DFT results

1. RuAl (Pm-3m), in shear on (112) along [11-1], other stresses relaxed: r2SCAN meta-GGA (remark: run without spin, though a magnetic state lies lower at the highest stress) d(Ru–Al) of the most stretched bond at shear strain γ = 17.5% 2.786 angstrom